crystal  system  theory  remark  energy of the transition state relative to the gas-phase reactant [eV]
reaction Ru(cymene)(chd)* → Ru(cymene)* + chd* on Ru(0001) precovered with 7.5 O per nm²  1.59 nm² cell, chd: 1,3-cyclohexadiene, cymene: p-cymene  r2SCAN+rVV10//rev-vdW-DF2  the same calculation in rev-vdW-DF2 missed its lab check on clean surfaces' barriers; the path may rise further; only an estimate, as no saddle converged  -0.60
the reaction CH3CH2I* → CH3CHI* + H* on Mo(110) precovered with 10.7 O per nm²  1.12 nm² cell  optB88-vdW//rev-vdW-DF2  the same calculation in rev-vdW-DF2 missed its lab check on clean surfaces' barriers; the layer has a lower arrangement that the search missed; the layer rearranges into a higher form than its reference, and a lower one may exist; any barrier to entering the layer is left out; further bonds break past the saddle  0.02